DFT results

trigonal SrAg$_2$S$_2$ (P-3m1, no. 164) was studied in GGA-PBEsol (remark: without LO-TO splitting), where its highest phonon wavenumber at q = 0 (without LO–TO splitting) equals 260 cm⁻¹.